With PBE0-D3(BJ)//ωB97X-D3(BJ), we obtain for gaseous SnBr2I (name: dibromoiodotin) (remark: not checked against measurements) an IP_vert of 8.71 eV, an adiabatic ionization potential of 8.06 eV and an adiabatic electron affinity E$_{ea}$ of 3.87 eV. With HISS, we obtain for a-In-Zn-O (In:Zn = 5:1) containing an O_i defect (at a site where it rests at charge 0 as a peroxide ion, with O bonded to In at 2.24 Å, In at 2.26 Å, In at 2.48 Å, and O bonded to Zn at 1.99 Å, In at 2.16 Å, In at 2.47 Å, Fermi level at the conduction band minimum, against ½O2) (remark: a learned potential made the glass; not checked against measurements, and a related check on crystals missed; a single hole may be bound too weakly; one site in one model; a lower form of another sort isn't counted) a defect formation energy, q = -1 of 0.30 eV. Calculations on O_Ti in Al$_3$Ti(110) (Al-terminated, site depth 1.3 Å) (O does not stay on-site when relaxed) with rev-vdW-DF2 (remark: this method missed its lab check on pure metals; metastable, as the impurity lies lower away from the site) yield an energy to replace one titanium atom with oxygen, using gaseous H$_2$O minus H$_2$ as the source and solid titanium as the sink of 0.60 eV and an E$_{segr}$ from a like site at 4.0 Å depth to this site (negative if exothermic) of -0.56 eV. With vdW-DF2, we obtain for pyridine adsorbed on the clean Pd(111) surface (intact molecule, surface coverage 0.95 nm^-2) (remark: the same calculation in r2SCAN+rVV10 missed its lab check) a ΔE$_{ads}$ (negative means binding) of -0.90 eV.